CH3 adsorbed on Si-terminated hexagonal MoSi2(10-11) / detailed balance with unit sticking on rev-vdW-DF2 (remark: this method missed its lab check on binding energies) / log10(kd/s⁻¹) for desorption at 200 °C: -8.9 / log10(kd/s⁻¹) for desorption at 300 °C: -4.5 / log10(kd/s⁻¹) for desorption at 400 °C: -1.5